With HSE, we obtain for Nb$_2$MgO$_6$ (100) in Pbcn (top layer a half layer of Mg, then O, from the bulk band edges) a CBM depth below vacuum of 1.09 eV. Calculations on Ti$_2$CaF$_{10}$ (10-2) in C2 (top layer F, then F and CaTi$_2$F$_6$, from the bulk band edges) with HSE yield a CBM depth below vacuum of 4.79 eV. With r2SCAN+U, we obtain for VNb$_6$Tl$_2$Cl$_{18}$ (01-12) in R-3 (top layer Tl, then Cl, from the bulk band edges) a CBM depth below vacuum of 3.68 eV. With r²SCAN, we obtain for ZnMgSi$_2$As$_4$ (001) in I-4 (top layer a half layer of MgSi, then 2 As, from the bulk band edges) a CBM depth below vacuum of 3.03 eV. Calculations on the (001) surface of Ag(AsF6)F in Pnma (ending in 2 F (out of AsF2) over F, As (out of AsF2) and F, from the bulk band edges) with r²SCAN yield a CBM depth below vacuum of 8.80 eV. Calculations on double perovskite WCoCa$_2$O$_6$ (001) (top layer Ca$_2$O$_2$, then 2 O, from the bulk band edges) with HSE yield a CBM depth below vacuum of 1.16 eV. With r2SCAN+rVV10, we obtain for TiBa$_2$Se$_4$ (001) in P2$_1$/m (top layer Ba, then Se, from the bulk band edges) a CBM depth below vacuum of 2.24 eV. Calculations on PrKSiS$_4$ (001) in P2$_1$ (top layer K, then S, from the bulk band edges) with HSE (remark: 4f levels left out) yield a CBM depth below vacuum of 1.42 eV. Experiment gives SrTiO3 (perovskite, Pm-3m) an electron affinity of 4.1 eV. With r²SCAN, we obtain for the (110) surface of cubic SrTiO3 in Pm-3m (ending in half a plane of O over SrTiO, from the bulk band edges) a CBM depth below vacuum of 4.12 eV. With r2SCAN+rVV10, we obtain for AgBaAsS$_3$ (11-1) in C2/m (top layer a half layer of S, then As, from the bulk band edges) a CBM depth below vacuum of 4.53 eV. Calculations on the (116) surface of In2AlP3 in I-4m2 (ending in In2AlP3 over In2AlP3, from the bulk band edges) with r²SCAN yield a CBM depth below vacuum of 3.72 eV. With r2SCAN+rVV10, we obtain for GaInAg$_2$Te$_2$Se$_2$ (11-1) in C2 (top layer Ag, then Se, from the bulk band edges) a CBM depth below vacuum of 4.78 eV. Calculations on Bi$_3$SbS$_6$ (10-2) in P2$_1$/m (top layer S, then SbS, from the bulk band edges) with r2SCAN+rVV10 yield a CBM depth below vacuum of 4.62 eV. Calculations on the (101) surface of Ti2Pt2GaBi in I-42d (ending in half a plane of Pt over TiBi, from the bulk band edges) with HSE yield a CBM depth below vacuum of 3.36 eV. With HSE, we obtain for GeSe$_2$ (010) in Fdd2 (top layer Ge, then Se, from the bulk band edges) a CBM depth below vacuum of 3.67 eV. With r²SCAN, we obtain for BiNiTm (100) in F-43m (top layer Ni, then TmBi, from the bulk band edges) (remark: 4f levels left out) a CBM depth below vacuum of 3.40 eV. With r²SCAN, we obtain for Sc$_2$BaSi$_3$O$_{10}$ (100) in P2$_1$/m (top layer 2 O, then O, from the bulk band edges) a CBM depth below vacuum of 1.45 eV. Calculations on the (111) surface of GaAl2N3 in Cm (ending in Ga2AlN3 over Al3N3, from the bulk band edges) with r²SCAN yield a CBM depth below vacuum of 2.24 eV. With r2SCAN+rVV10, we obtain for Hg$_5$CsCl$_{11}$ (110) in C2/m (top layer Cl (out of HgCl), then Hg, from the bulk band edges) a CBM depth below vacuum of 4.73 eV. With HSE, we obtain for the (100) surface of BaSrCu2O4 in Amm2 (ending in SrCuO2 over BaCuO2, from the bulk band edges) a CBM depth below vacuum of 1.57 eV. With r²SCAN, we obtain for the (001) surface of SrCaCu(PO4)2 in P-1 (ending in Sr over 2 O, from the bulk band edges) a CBM depth below vacuum of 3.50 eV. With r²SCAN, we obtain for hexagonal erbium trihydroxide(10-11) surface in #176 (a half layer of H termination above O, a half layer of H and O, from the bulk band edges) (remark: 4f levels left out) a CBM depth below vacuum of 0.89 eV. Calculations on Cr$_2$P$_5$O$_{16}$ (001) in P2/c (top layer O, then O and P, from the bulk band edges) with HSE yield a CBM depth below vacuum of 8.44 eV. With HSE, we obtain for the (0001) surface of La4Ti3O12 in R-3 (ending in La over 3 O, from the bulk band edges) a CBM depth below vacuum of 1.61 eV. With r²SCAN, we obtain for chalcopyrite ZnSiN$_2$ (102) (top layer N, then Zn$_2$Si$_2$N$_2$, from the bulk band edges) a CBM depth below vacuum of 2.83 eV. With r2SCAN+U, we obtain for BaCo$_2$P$_2$O$_8$ (0001) in R-3 (top layer Co, then 3 O, from the bulk band edges) a CBM depth below vacuum of 3.72 eV. With HSE, we obtain for CuY$_3$SiS$_7$ (10-10) in P6$_3$ (top layer S, then S and Y, from the bulk band edges) a CBM depth below vacuum of 3.57 eV. Calculations on V$_6$Fe$_4$Mn$_3$O$_{24}$ (01-1) in P-1 (top layer O, then a half layer of Mn$_2$O$_2$ and VO$_2$, from the bulk band edges) with r2SCAN+U yield a CBM depth below vacuum of 5.15 eV. Calculations on the (105) surface of Ba5Se4S in Immm (ending in Ba5Se4S over Ba5Se4S, from the bulk band edges) with HSE yield a CBM depth below vacuum of 2.06 eV. Calculations on SnSr$_4$O$_6$ (02-21) in R-3c (top layer O (out of Sr$_2$O$_2$), then O and Sr, from the bulk band edges) with HSE yield a CBM depth below vacuum of 1.31 eV. With HSE, we obtain for C$_{28}$H$_{26}$Mn$_2$N$_4$O$_{10}$ (011) in P-1 (top layer H (out of CH), then 2 H (out of C$_3$H$_3$O), 2 H, a half layer of C, C$_3$HO (out of C$_3$H$_3$O), H, C (out of CH) and CHNO, from the bulk band edges) a CBM depth below vacuum of 2.46 eV. With HSE, we obtain for Cu$_2$BaO$_2$ (001) in I4$_1$/amd (top layer a half layer of Ba, then O, from the bulk band edges) a CBM depth below vacuum of 1.32 eV.